Computed values

| Formula | Symmetry | Case | Method | Remark | Result |
|---|---|---|---|---|---|
| MgMn2Rh3 | P4/mmm | neutral Rh-on-Mn antisite, 24-atom cell | SOGGA | doubtful | net magnetic moment of the simulation cell (spin only) 28.16 μB |
| Zr₃NbN₄ | R3̄m | - | HSE06 | - | calculated band gap E_g 0.0 eV |
| K₂MnI₃Cl₃ | Fmm2 | - | r2SCAN+rVV10 | - | calculated band gap E_g 0.0 eV |
| La2AlSi | P21/m | (100) surface, 17.5 Å film | r2SCAN | - | density of states within about 0.2 eV of the Fermi energy 1.028 states/eV per atom |
| zircon-type scandium arsenate | I4₁/amd | - | HSE06 | - | calculated max. energy gap near E_F 5.848 eV; calculated electronic gap between occupied and empty levels 5.848 eV |
| Ta₄AlGe | P4/mcc | Ti at the Ta position, 1 in 16 | HSE06 | - | density of states within about 0.4 eV of the Fermi energy 0.442 states/eV per atom |
| Ag₇Al (100) | I4/mmm | 4.0 Å film | HSE06 | - | work function 4.3 eV |
| ordered NbS₀.₅Se₀.₅Te | P3m1 | neutral missing Se atom, 24-atom cell | r2SCAN+rVV10 | doubtful: the cells may differ in a second way, such as a distortion that only some of them made, so their differences needn't come from the stated change | density of states within about 0.4 eV of the Fermi energy 0.502 states/eV per atom |
| Zr₂NbRh | P4/mmm | Pd at the Rh position, 1 in 8 | HSE06 | - | energy of substitution 0.3 eV |
| Sc2SbS | Pnma | (001) surface, 13.1 Å film | PET-MAD-S 1.6 (machine-learned potential) | - | surface formation energy 1.4 J m-2 |
| ordered AgZnAl₀.₅Ga₀.₅Te₃ | P1 | - | r2SCAN | - | CBM effective mass 0.12 m_e |
| Y2Sc5N7 | C2/m | (100) surface, 10.2 Å film | TASK | - | calculated lowest direct bandgap 1.679 eV |
| NiCu₄ | - | (110)-oriented film, about 8 Å thick ({210} on the underlying cubic axes), with Co for the outermost Cu | HSE06 | doubtful | work function 3.8 eV |
| CoPtCu₂ (100) | I4/mmm | 5.5 Å film | MS-B86bl | - | total magnetic moment per atom 0.6 μB/atom |
| BaRh2Sn | P63/mmc | (10-10) surface, 11.8 Å film | BLYP | - | calculated band gap E_g 0.0 eV |
| β1-trinickel silicide | - | Cr at the Si position, 1 in 8 | AM05 | - | density of states within about 0.4 eV of the Fermi energy 0.751 states/eV per atom; spin polarisation near the Fermi level 15.44 %; net magnetic moment of the simulation cell (spin only) 1.499 μB; maximum spin magnetic moment on a single atom 1.390 μB |
| CrRu₂ | C2/m | - | HSE06 | - | density of states within about 0.2 eV of the Fermi energy 0.685 states/eV per atom |
| RuAg₂Zn₅ | Fmmm | neutral missing Ru atom, 32-atom cell | HSE06 | - | density of states within about 0.4 eV of the Fermi energy 0.267 states/eV per atom |
| Co₂AgAl (112̄0) | P3m1 | 4.0 Å film | HSE06 | - | density of states within about 0.2 eV of the Fermi energy 0.333 states/eV per atom; spin polarisation near the Fermi level 16.97 %; maximum spin magnetic moment on a single atom 2.296 μB |
| magnesium orthosilicate (Mg₂SiO₄) | Cmc2₁ | Zr at the Mg position (4-fold site), 1 in 12 | r2SCAN+rVV10 | - | energy of substitution 3.6 eV |
| BaSrCa2Sb2O | Imm2 | - | HSE06 | - | calculated band gap E_g 1.3 eV |
| InSnBi | I4mm | (100) surface, 7.2 Å film | HSEsol | doubtful | density of states within about 0.2 eV of the Fermi energy 0.291 states/eV per atom |
| HgSbTeI (010) | Cm | 4.2 Å film | LDA | - | VBM depth below vacuum 5.4 eV |
| BaB₂GeO₆ | R3̄ | P at the O position, 1 in 24 | HSE06 | - | calculated max. energy gap near E_F 2.629 eV; calculated electronic gap between occupied and empty levels 2.629 eV; net magnetic moment of the simulation cell (spin only) 1 μB; maximum spin magnetic moment on a single atom 0.305 μB |